| Compound | Space group | Case | Functional | Remark | Result |
|---|---|---|---|---|---|
| W(110) slab with a single Mg-for-W substitution at 2.2 Å depth | - | - | BEEF-vdW on rescaled rev-vdW-DF2 geometries | the same calculation in rev-vdW-DF2 missed its lab check on pure metals | substitution energy (Mg taken from solid Mg, W returned to solid W) 1.35 eV; segregation energy (from the like site 4.4 Å deep, negative if this site is favored) 0.09 eV |
| isolated slab with 5 metal-atom layers built from bulk P21/c Hf0.5Zr0.5O2 in the (-111) orientation | - | Hf and Zr on alternating planes, each surface covered with 2 H2O per 44 Å² cell | one-shot HSE06 on r2SCAN+rVV10 orbitals and geometries | not checked against measurements; sensitive to the arrangement of H; the k-mesh can miss a band edge | electron affinity (from the bulk band edge, face with the higher vacuum level) 1.89 eV; electron affinity (from the bulk band edge, face with the lower vacuum level) 1.83 eV |
| reaction SiH3CH3* → CH3* + SiH3* on Si-terminated IrSi(011) (axes b < a < c) | - | - | RPBE//rev-vdW-DF2 | it probably has a faster way to split; further bonds break past the saddle | energy of the transition state relative to the gas-phase reactant 1.89 eV |
| nickel-doped penta-PdSe2 monolayer, nickel on the palladium site, free-standing | - | - | r2SCAN+rVV10 + spin-orbit coupling | such values missed their lab check | transition level above valence band (0/-1) 1.92 eV; transition level below conduction band (0/-1) -0.32 eV; transition level relative to the vacuum level (0/-1) -3.68 eV |
| ferroelectric HfO2 (space group Pca2_1) doped with aluminum at 12.5% of the cation sites in clusters of neighboring atoms and compensated by vacancies at 3.12% of the oxygen sites | - | Hf28Al4O62 cell at its equilibrium lattice parameters | DFT-PBEsol | not checked against measurements | Hill bulk modulus 187 GPa; Hill shear modulus 93 GPa |
| AlN (wurtzite), Zn content 25% and Ge content 25% of cation sites | - | 0 GPa, Al24Zn12Ge12N48 quasirandom supercell, single configuration | DFT-PBEsol | the same calculation in r2SCAN+rVV10 missed its lab check | optical permittivity perpendicular to c 5.45; optical permittivity along c 5.69 |
| NiSi | Pnma | Cu migration by the vacancy mechanism, on Ni's site, paired with a vacancy of Ni, axes b < a < c | DFT-r2SCAN | this method missed its lab check | activation energy of diffusion at a fixed vacancy concentration 2.30 eV |
| bare TiN(100) surface | - | reaction [C6H3N3]H* + RuO4 → [C6H3N3]ORuO2(OH)* at a full inhibitor layer of benzotriazole (bound by benzotriazole → C6H4N3* + ½ H2; 5.0 per nm²), less one molecule per cell,, 10 Pa gas pressure, 1.78 nm² cell | transition-state theory on optB88-vdW//r2SCAN+rVV10 | not checked against measurements; the adsorbed precursor is ionized, so this holds only at about one per cell; with estimated vibrations | log10 of the net rate per site in s⁻¹, ignoring competing reactions (150 °C) -3.8; log10 of the net rate per site in s⁻¹, ignoring competing reactions (250 °C) -3.0; log10 of the net rate per site in s⁻¹, ignoring competing reactions (350 °C) -2.7 |
| F at the [1-10] Σ11 (113) symmetric tilt grain boundary in bcc Mo | - | solute concentration at the boundary of 1 atom/0.99 nm² | RPBE | the same calculation in r2SCAN missed its lab check | segregation energy from a substitutional site in bulk Mo (negative if bound) (most stable site) -2.47 eV |
| amorphous mixed oxide of indium, gallium and zinc in the atomic proportions 2:1:1 | - | O atom (bonded to 2 In and 2 Zn; 3.48 Å from the defect) at interstitial H (charge -1; as H on metal; nearest metals Zn at 1.7 Å, In at 1.9 Å, In at 2.6 Å, Zn at 2.7 Å and In at 3.0 Å) | DFT-r2SCAN | not checked against measurements; a learned potential made the glass; usually not the lowest form at this charge; without the cell's charged background, about 0.2 eV higher per unit of positive charge; with the core hole its sign may differ | initial-state O 1s binding-energy shift (relative to its element's mean in the defect-free film) -0.27 eV; initial-state O 1s binding-energy shift (relative to the same atom without the defect) 0.00 eV |
| the gas-phase reaction ZnHEt → ZnH + Et | - | - | ωB97M(2)//PBE0-D3(BJ) | the same calculation in ωB97M-V missed its lab check | bond dissociation enthalpy at 298 K 288.4 kJ/mol |
| Mo(CO)6 adsorbed on amorphous Si3N4 (NH2: 4.3 nm⁻², NH: 4.3 nm⁻²) | - | molecular adsorption, coverage 0.86 nm⁻² | RPA+rSE@PBEsol//r2SCAN+rVV10 | not checked against measurements; one small patch, and a learned potential made the glass; the surface is metastable, as it has a lower form; at best metastable, as a reacted form is lower in r2SCAN+rVV10 | adsorption energy (negative if bound) -0.53 eV |
| wurtzite GaN | P63mc | Ge on Ga's site next to a vacancy of Ga, charge +1, spin 3/2, about C1 symmetry, nucleus: Ga with 4 N at 1.92 to 1.97 Å, 4.77 Å from the atom with the most spin | r2SCAN on HSE06 geometries | the ground state is unsure; the isotropic part lacks core polarization; in a test radical the isotropic part was over 25% off the all-electron value | isotropic ⁶⁹Ga hyperfine coupling a -35.0 MHz; axial ⁶⁹Ga hyperfine coupling b (A∥ = a + 2b) 0.35 MHz |
| a free-standing (001) film of 6 cation layers cut from non-polar orthorhombic (Pbcn) HfO2 | - | indexed on a 4.9 × 5.7 × 5.2 Å cell, bare | r2SCAN+rVV10 | this method missed its lab check | change from the bulk in the spacing between cation layers 1 and 2 (counted from the surface, mean of both faces) -1.6 %; change from the bulk in the spacing between cation layers 2 and 3 (counted from the surface, mean of both faces) 1.0 %; change from the bulk in the spacing between cation layers 3 and 4 (counted from the surface, mean of both faces) -0.8 % |
| La_Hf in a stack of (010)-oriented m-HfO2 between (110)-oriented Mo electrodes | - | in m-HfO2, 10.4 Å from the outermost atomic plane of the electrode at interface 1, coordinated by 7 O, 9.4×10¹³ cm⁻² | DFT-r2SCAN | one site in one model | charge state at the electrode's Fermi level -1 e; number of Bader electrons that the electrode gains from the defect -0.25; Bader charge of the La atom 2.14 e; length of the La atom's shortest bond, to O 2.24 Å |
| F at the fcc Ir Σ9 (221)[1-10] symmetric tilt GB | - | solute concentration at the boundary of 1 atom/0.89 nm² | DFT-r2SCAN | this method missed its lab check | segregation energy from a substitutional site in bulk Ir (negative if bound) (most stable site) -1.78 eV |